## reaction of H3O⁺(aq) with the SiO2 model cluster Si(OSiH3)(OH)2-OSiH3 that hydrolyzes the Si–O bond, 6 extra explicit H2O, [etchant] = 1 M, associative pathway
ωB97M-V/SMD//B3LYP-D4 results
remark: this method missed its lab check; probably too high, as the hydronium must stay beside the bond
ΔE_elec of the product complex vs. separated reactants: -33.4 kJ/mol